DFT results

| Compound | Symmetry | Case | Method | Remark | Result |
|---|---|---|---|---|---|
| Fe4Co2SnSi | P-4m2 | - | r²SCAN | - | electronic density of states near the Fermi level (within about 0.4 eV) 0.625 states/eV per atom; spin polarization ratio near the Fermi energy -38.96 %; largest single-site spin moment (m_max) 2.955 μ_B |
| Ir5Co9 | P3m1, no. 156 | - | DFT-LDA | - | electronic density of states near the Fermi level (within about 0.4 eV) 1.228 states/eV per atom; spin polarization ratio near the Fermi energy -6.39 %; largest single-site spin moment (m_max) 1.713 μ_B |
| Sc2NbZn | P4/mmm, no. 123 | - | HSE | doubtful: the average over energy may be far from the value at the Fermi level itself, and can even change the other way | electronic density of states near the Fermi level (within about 0.4 eV) 0.631 states/eV per atom |
| ordered Ta0.5Nb0.5W3 | Cmmm, no. 65 | neutral Ta-on-Nb antisite (TaNb), supercell of 32 atoms | vdW-DF3-opt2 | - | electronic density of states near the Fermi level (within about 0.4 eV) 0.426 states/eV per atom |
| ordered W0.5Mo0.5CuAl4 | P312, no. 149 | Zn atom occupying an Al lattice site (ZnAl) (next to 6 Al, 3 Cu and 3 W), 1 out of 24 | r²SCAN | - | electronic density of states near the Fermi level (within about 0.4 eV) 0.527 states/eV per atom |
| RuIr3 | Pm-3m, no. 221 | neutral B interstitial defect (B_i), supercell of 32 atoms | GGA-PBEsol | - | electronic density of states near the Fermi level (within about 0.4 eV) 0.880 states/eV per atom |
| Hf2NbSnS8 | P2/m, no. 10 | As atom occupying a S lattice site (AsS) (next to 1 Hf and 2 Sn), 1 out of 16 | r²SCAN+D3(BJ) | - | electronic density of states near the Fermi level (within about 0.4 eV) 0.201 states/eV per atom |
| AuAg2 | P-62m | Li substituting for Au (site 1 of 2), 1 in 9 | r²SCAN | - | electronic density of states near the Fermi level (within about 0.4 eV) 0.257 states/eV per atom |
| ZrTaNb4N6 | P3m1 | - | r²SCAN-L | - | electronic density of states near the Fermi level (within about 0.4 eV) 0.252 states/eV per atom |
| NiAs-type titanium monoselenide | P63/mmc, no. 194 | Bi atom occupying a Ti lattice site (BiTi), 1 out of 18 | mBEEF | - | electronic density of states near the Fermi level (within about 0.4 eV) 0.718 states/eV per atom |
| pentaniobium trisilicide (Nb5Si3) | Fmmm, no. 69 | Sr atom occupying a Nb lattice site (SrNb) (site 1 of 3), 1 out of 20 | r²SCAN | - | electronic density of states near the Fermi level (within about 0.4 eV) 0.402 states/eV per atom |
| BaSr3TiCoO8 | Amm2, no. 38 | - | GGA-PBEsol | doubtful: the average over energy may be far from the value at the Fermi level itself, and can even change the other way | electronic density of states near the Fermi level (within about 0.4 eV) 0.325 states/eV per atom |
| TiRu2Al | P4/mmm, no. 123 | - | r²SCAN+rVV10 | - | electronic density of states near the Fermi level (within about 0.4 eV) 0.598 states/eV per atom |
| VMn2Zn | P4/mmm, no. 123 | neutral vanadium-on-Zn antisite, supercell of 32 atoms | WC | doubtful | electronic density of states near the Fermi level (within about 0.4 eV) 0.638 states/eV per atom; spin polarization ratio near the Fermi energy -18.58 %; M_tot per cell 25.37 μ_B; largest single-site spin moment (m_max) 2.589 μ_B |
| TiRu4Ge3 | Pmmm, no. 47 | - | GGA-PBEsol | - | electronic density of states near the Fermi level (within about 0.4 eV) 0.224 states/eV per atom; G_Hill 93.58 GPa; Hill Young's modulus E_H 248.6 GPa; Voigt-Reuss-Hill Poisson ratio ν_VRH 0.329; v_L (polycrystal) 5.984 km s⁻¹; polycrystalline transverse sound velocity 3.025 km s⁻¹ |
| Sr5Au2Ag | Fmmm, no. 69 | - | HSE | - | electronic density of states near the Fermi level (within about 0.4 eV) 0.531 states/eV per atom |